DFT results

r²SCAN predicts that Cs2PtC6N6 [P-31m] has a Voigt–Reuss–Hill shear modulus of 2.71 GPa, a VRH-averaged elastic modulus E of 7.58 GPa, a stiffness matrix element C11 of 17.60 GPa, a stiffness matrix element C12 of 14.70 GPa and a stiffness matrix element C13 of 10.93 GPa.
MACE-MPA-0 (machine-learned potential) gives MnRh5 [Cmmm] a Voigt–Reuss–Hill shear modulus of 125.6 GPa, a VRH-averaged elastic modulus E of 319.9 GPa, a Voigt-Reuss-Hill Poisson ratio ν_VRH of 0.274, a speed of sound (longitudinal, polycrystalline) of 5.996 km s⁻¹, a polycrystalline transverse sound velocity of 3.347 km s⁻¹ and a Debye characteristic temperature from elastic data of 459.7 K.
PET-OMAD-S (machine-learned potential) predicts that AuAlGeSe4 [I-4] has a Voigt–Reuss–Hill shear modulus of 20.82 GPa, a VRH-averaged elastic modulus E of 52.85 GPa, a stiffness matrix element C11 of 53.80 GPa, a stiffness matrix element C12 of 29.14 GPa, a stiffness matrix element C13 of 29.72 GPa and a stiffness matrix element C33 of 59.07 GPa.
PET-MAD-S 1.6 (machine-learned potential) gives Sc3C2 [P-3m1] (remark: doubtful: it relaxed to a cell whose proportions differ from the given one's by over 8%) a Voigt–Reuss–Hill shear modulus of 60.14 GPa, a VRH-averaged elastic modulus E of 146.4 GPa, a stiffness matrix element C11 of 206.9 GPa, a stiffness matrix element C12 of 73.45 GPa, a stiffness matrix element C13 of 46.91 GPa and a stiffness matrix element C33 of 95.93 GPa.
SevenNet-l3i5 (machine-learned potential) gives Ru4IrNiAl6 [P4mm] a Voigt–Reuss–Hill shear modulus of 58.53 GPa, a VRH-averaged elastic modulus E of 159.9 GPa, a stiffness matrix element C11 of 312.9 GPa, a stiffness matrix element C12 of 149.3 GPa, a stiffness matrix element C13 of 146.6 GPa and a stiffness matrix element C33 of 286.0 GPa.
SevenNet-0 (machine-learned potential) gives the barium ruthenium cobalt oxide Ba2RuCoO6 [Fm-3m] a Voigt–Reuss–Hill shear modulus of 35.50 GPa, a VRH-averaged elastic modulus E of 95.55 GPa and a Voigt-Reuss-Hill Poisson ratio ν_VRH of 0.346.
PBEsol gives intermetallic CsSrBi [P4/nmm] a Voigt–Reuss–Hill shear modulus of 7.36 GPa, a VRH-averaged elastic modulus E of 18.93 GPa, a stiffness matrix element C11 of 28.40 GPa, a stiffness matrix element C12 of 4.85 GPa and a stiffness matrix element C13 of 10.54 GPa.
PET-OMAD-S (machine-learned potential) gives Ga2Al4AsBi5 [P3m1] (on the lattice of Ga2Al4AsSb5) a Voigt–Reuss–Hill shear modulus of 18.50 GPa, a VRH-averaged elastic modulus E of 50.48 GPa, a stiffness matrix element C11 of 89.56 GPa, a stiffness matrix element C12 of 49.83 GPa, a stiffness matrix element C13 of 44.50 GPa and a stiffness matrix element C33 of 102.5 GPa.
PET-OMAD-S (machine-learned potential) gives SrMoNO2 [P4/mmm] a Voigt–Reuss–Hill shear modulus of 111.3 GPa, a VRH-averaged elastic modulus E of 282.2 GPa, a stiffness matrix element C11 of 369.2 GPa, a stiffness matrix element C12 of 121.3 GPa, a stiffness matrix element C13 of 97.67 GPa and a stiffness matrix element C33 of 454.3 GPa.
PBEsol gives LaScO3 [Imma] a Voigt–Reuss–Hill shear modulus of 79.26 GPa, a VRH-averaged elastic modulus E of 204.5 GPa, a Voigt-Reuss-Hill Poisson ratio ν_VRH of 0.290, a speed of sound (longitudinal, polycrystalline) of 6.751 km s⁻¹ and a polycrystalline transverse sound velocity of 3.672 km s⁻¹.
PBEsol gives intermetallic Lu2RuIr [Fm-3m] (remark: doubtful: differences from other cells or methods may come from unequal k-meshes, smearings or other settings) a Voigt–Reuss–Hill shear modulus of 71.86 GPa, a VRH-averaged elastic modulus E of 186.6 GPa, a stiffness matrix element C11 of 254.9 GPa, a stiffness matrix element C12 of 103.6 GPa and a stiffness matrix element C44 of 69.42 GPa.
PET-OMat-S (machine-learned potential) predicts that Ni3GeTe4 [I-42m] has a Voigt–Reuss–Hill shear modulus of 10.25 GPa, a VRH-averaged elastic modulus E of 29.13 GPa, a stiffness matrix element C11 of 68.93 GPa, a stiffness matrix element C12 of 56.93 GPa, a stiffness matrix element C13 of 56.75 GPa and a stiffness matrix element C33 of 70.82 GPa.
r²SCAN gives HfFeRhAl [F-43m] a Voigt–Reuss–Hill shear modulus of 122.3 GPa, a VRH-averaged elastic modulus E of 305.6 GPa, a stiffness matrix element C11 of 370.8 GPa, a stiffness matrix element C12 of 118.7 GPa and a stiffness matrix element C44 of 119.9 GPa.
PET-OMAD-S (machine-learned potential) gives Au2SnSb [Fd-3m] a Voigt–Reuss–Hill shear modulus of 12.96 GPa, a VRH-averaged elastic modulus E of 37.11 GPa, a maximum zone-centre phonon frequency ω_max of the modelled cell of 128.8 cm-1, a relative energy E_rel (reference: R-3m ordering) of 2.358 meV/atom and a Voigt-Reuss-Hill Poisson ratio ν_VRH of 0.431.
PBEsol gives ordered Ba0.25Ca0.75S [Cmmm] a Voigt–Reuss–Hill shear modulus of 35.18 GPa, a VRH-averaged elastic modulus E of 87.44 GPa, a Voigt-Reuss-Hill Poisson ratio ν_VRH of 0.243, a speed of sound (longitudinal, polycrystalline) of 5.661 km s⁻¹ and a polycrystalline transverse sound velocity of 3.299 km s⁻¹.
MACE-MPA-0 (machine-learned potential) gives ordered Cd0.8Hg0.2O [I4/m] a Voigt–Reuss–Hill shear modulus of 32.72 GPa, a VRH-averaged elastic modulus E of 89.91 GPa, a Voigt-Reuss-Hill Poisson ratio ν_VRH of 0.374, a speed of sound (longitudinal, polycrystalline) of 4.324 km s⁻¹, a polycrystalline transverse sound velocity of 1.940 km s⁻¹ and a Debye characteristic temperature from elastic data of 270.6 K.
PBEsol predicts that the platinum copper oxide PtCuO2 [P2/m] has a Voigt–Reuss–Hill shear modulus of 39.25 GPa, a VRH-averaged elastic modulus E of 109.1 GPa, a Voigt-Reuss-Hill Poisson ratio ν_VRH of 0.390, a speed of sound (longitudinal, polycrystalline) of 4.618 km s⁻¹, a polycrystalline transverse sound velocity of 1.959 km s⁻¹ and a Debye characteristic temperature from elastic data of 289.6 K.
PBEsol gives the manganese cobalt silicide Mn2CoSi [F-43m] (remark: doubtful: the cell is unstable against strain in DFT) a Voigt–Reuss–Hill shear modulus of 108.5 GPa, a VRH-averaged elastic modulus E of 283.9 GPa, a stiffness matrix element C11 of 321.5 GPa, a stiffness matrix element C12 of 208.2 GPa, a stiffness matrix element C44 of 167.4 GPa and a Voigt-Reuss-Hill Poisson ratio ν_VRH of 0.308.
MACE-MPA-0 (machine-learned potential) predicts that the magnesium iridium oxide MgIr2O6 [P-421m] has a Voigt–Reuss–Hill shear modulus of 61.26 GPa, a VRH-averaged elastic modulus E of 165.0 GPa, a relative energy E_rel (reference: P42/mnm ordering) of 37.41 meV/atom and a Voigt-Reuss-Hill Poisson ratio ν_VRH of 0.346.
PBEsol gives TlTaO4 [P2/c] a Voigt–Reuss–Hill shear modulus of 51.36 GPa, a VRH-averaged elastic modulus E of 138.1 GPa, a Voigt-Reuss-Hill Poisson ratio ν_VRH of 0.344, a speed of sound (longitudinal, polycrystalline) of 4.729 km s⁻¹ and a polycrystalline transverse sound velocity of 2.303 km s⁻¹.
SevenNet-l3i5 (machine-learned potential) predicts that ordered Cs1.5Rb0.5S [P-4m2] has a Voigt–Reuss–Hill shear modulus of 4.65 GPa, a VRH-averaged elastic modulus E of 12.46 GPa, a stiffness matrix element C11 of 18.91 GPa, a stiffness matrix element C12 of 13.01 GPa, a stiffness matrix element C13 of 6.75 GPa and a stiffness matrix element C33 of 25.16 GPa.
EAM (force field) gives intermetallic TaMo [Fd-3m] a Voigt–Reuss–Hill shear modulus of 94.09 GPa, a VRH-averaged elastic modulus E of 248.3 GPa, a stiffness matrix element C11 of 340.6 GPa, a stiffness matrix element C12 of 174.0 GPa, a stiffness matrix element C44 of 102.0 GPa and a Voigt-Reuss-Hill Poisson ratio ν_VRH of 0.320.
PET-OMat-S (machine-learned potential) predicts that intermetallic Mn2Fe3Co2 [I4mm] has a Voigt–Reuss–Hill shear modulus of 72.82 GPa, a VRH-averaged elastic modulus E of 181.4 GPa, a stiffness matrix element C11 of 289.1 GPa, a stiffness matrix element C12 of 22.71 GPa, a stiffness matrix element C13 of 76.97 GPa and a stiffness matrix element C33 of 156.1 GPa.
SevenNet-0 (machine-learned potential) gives intermetallic Zn7Ni [Fm-3m] a Voigt–Reuss–Hill shear modulus of 9.31 GPa, a VRH-averaged elastic modulus E of 27.08 GPa, a stiffness matrix element C11 of 117.6 GPa, a stiffness matrix element C12 of 90.71 GPa, a stiffness matrix element C44 of 7.24 GPa and a Voigt-Reuss-Hill Poisson ratio ν_VRH of 0.455.